Simulation summary

formula & symmetry & functional & remark & result \\
\hline
In4SnTe4 & Pa-3 & rev-vdW-DF2 & doubtful: it includes the strain energy of another functional's geometry & formation energy -0.23 eV atom⁻¹ \\
PdTaF6 & Fm-3m & r2SCAN+rVV10 & - & formation energy -2.67 eV atom⁻¹ \\
B$_2$SbAs & P$\bar{4}$m2 & hybrid DFT (HSE06) & - & stiffness matrix element C33 247.9 GPa; stiffness matrix element C44 129.5 GPa; Hill-averaged Poisson ratio 0.158; hardness (Vickers, empirical estimate) 16.85 GPa; isotropic aggregate V$_P$ 6.891 km s⁻¹; speed of sound (shear waves, polycrystal) 4.393 km s⁻¹ \\
Mg$_4$CuSe$_5$ & Immm & MGGAC & - & N(E) within ~0.2 eV of E$_F$ 0.336 states/eV per atom \\